wurtzite GaN alloyed with Be and Ge at 25% and 25% of the cation sites, respectively, zero pressure, one Ga₂₄Be₁₂Ge₁₂N₄₈ SQS, single-domain state | r2SCAN+rVV10 (remark: not checked against measurements) | elastic constant C11: 373 GPa | elastic constant C12: 122 GPa | elastic constant C13: 90 GPa | elastic constant C33: 412 GPa | elastic constant C44: 107 GPa
cation-codoped polar orthorhombic Hf₀.₅Zr₀.₅O₂ containing Sc (9.38% of cation sites) and P (9.38% of cation sites), zero stress, single Hf₁₃Zr₁₃Sc₃P₃O₆₄ SQS, single domain, axis 1 ∥ long axis, axis 3 ∥ P (fluorite reference) | LDA (remark: not checked against measurements) | elastic constant C11: 303 GPa | elastic constant C22: 326 GPa | elastic constant C33: 346 GPa | elastic constant C23: 147 GPa | elastic constant C13: 111 GPa | elastic constant C12: 122 GPa
vacancy-compensated Lu-doped Pca2₁ HfO₂, Lu on 6.25% of cation sites and vacancies on 1.56% of O sites, ε_biax = 0%, (111) film, one Hf₃₀Lu₂O₆₃ SQS, monodomain, axes: 1 long, 3 along P (P = 0 in fluorite) | r2SCAN+rVV10 (remark: not checked against measurements) | elastic constant C11: 394 GPa | elastic constant C22: 402 GPa | elastic constant C33: 400 GPa | elastic constant C23: 133 GPa | elastic constant C13: 120 GPa | elastic constant C12: 156 GPa
cation-codoped polar orthorhombic HfO₂ containing La (6.25% of cation sites) and V (6.25% of cation sites), zero stress, single Hf₂₈La₂V₂O₆₄ SQS, single domain, axis 1 ∥ long axis, axis 3 ∥ P (fluorite reference) | r2SCAN+rVV10 (remark: not checked against measurements) | elastic constant C11: 311 GPa | elastic constant C22: 364 GPa | elastic constant C33: 376 GPa | elastic constant C23: 130 GPa | elastic constant C13: 101 GPa | elastic constant C12: 120 GPa
vacancy-compensated Mg-doped Pca2₁ HfO₂, Mg on 6.25% of cation sites and vacancies on 3.12% of O sites, ε_biax = -2%, (001) film, one Hf₃₀Mg₂O₆₂ SQS, monodomain, axes: 1 long, 3 along P (P = 0 in fluorite) | LDA (remark: not checked against measurements) | elastic constant C11: 403 GPa | elastic constant C22: 412 GPa | elastic constant C33: 435 GPa | elastic constant C23: 161 GPa | elastic constant C13: 133 GPa | elastic constant C12: 202 GPa
cation–anion codoped Pca2₁ ZrO₂ (Al on 6.25% of cation sites, H on 3.12% of anion sites), zero stress, single Zr₃₀Al₂O₆₂H₂ SQS, single domain, axis 1 ∥ long axis, axis 3 ∥ P (fluorite reference) | PBEsol (remark: not checked against measurements) | elastic constant C11: 337 GPa | elastic constant C22: 357 GPa | elastic constant C33: 342 GPa | elastic constant C23: 120 GPa | elastic constant C13: 106 GPa | elastic constant C12: 135 GPa
cation-codoped polar orthorhombic Hf₀.₅Zr₀.₅O₂ containing Ga (6.25% of cation sites) and P (6.25% of cation sites), zero stress, single Hf₁₄Zr₁₄Ga₂P₂O₆₄ SQS, single domain, axis 1 ∥ long axis, axis 3 ∥ P (fluorite reference) | r2SCAN+rVV10 (remark: not checked against measurements) | elastic constant C11: 304 GPa | elastic constant C22: 329 GPa | elastic constant C33: 338 GPa | elastic constant C23: 134 GPa | elastic constant C13: 111 GPa | elastic constant C12: 118 GPa
Mg-doped wurtzite ZnS with Mg on 25% of cation sites, zero pressure, one Zn₃₆Mg₁₂S₄₈ SQS, single-domain state | LDA (remark: not checked against measurements) | elastic constant C11: 121 GPa | elastic constant C12: 62 GPa | elastic constant C13: 51 GPa | elastic constant C33: 138 GPa | elastic constant C44: 26 GPa
polar orthorhombic (Pca21) HfO2 with Al on 3.12% of the cation sites, Y on 3.12% of the cation sites and compensating vacancies on 1.56% of the O sites, stress-free, one quasi-random Hf30AlYO63 cell, single domain, axis 1 the long one and 3 along the polarization as counted from fluorite | r2SCAN+rVV10 (remark: not checked against measurements) | elastic constant C11: 360 GPa | elastic constant C22: 399 GPa | elastic constant C33: 398 GPa | elastic constant C23: 131 GPa | elastic constant C13: 106 GPa | elastic constant C12: 141 GPa
polar orthorhombic (Pca21) HfO2 with Y on 6.25% of the cation sites and W on 3.12% of the cation sites, stress-free, one quasi-random Hf29Y2WO64 cell, single domain, axis 1 the long one and 3 along the polarization as counted from fluorite | PBEsol (remark: not checked against measurements) | elastic constant C11: 369 GPa | elastic constant C22: 384 GPa | elastic constant C33: 376 GPa | elastic constant C23: 127 GPa | elastic constant C13: 114 GPa | elastic constant C12: 144 GPa
polar orthorhombic (Pca21) Hf0.25Zr0.75O2 with Sc on 12.5% of the cation sites and compensating vacancies on 3.12% of the O sites, stress-free, one quasi-random Zr21Hf7Sc4O62 cell, single domain, axis 1 the long one and 3 along the polarization as counted from fluorite | HSE06 (remark: not checked against measurements; the polar phase is strongly distorted) | elastic constant C11: 310 GPa | elastic constant C22: 393 GPa | elastic constant C33: 405 GPa | elastic constant C23: 128 GPa | elastic constant C13: 90 GPa | elastic constant C12: 122 GPa
polar orthorhombic (Pca21) ZrO2 with Sr on 3.12% of the cation sites and Nb on 6.25% of the cation sites, stress-free, one quasi-random Zr29Nb2SrO64 cell, single domain, axis 1 the long one and 3 along the polarization as counted from fluorite | HSE06 (remark: not checked against measurements) | elastic constant C11: 314 GPa | elastic constant C22: 382 GPa | elastic constant C33: 376 GPa | elastic constant C23: 124 GPa | elastic constant C13: 88 GPa | elastic constant C12: 119 GPa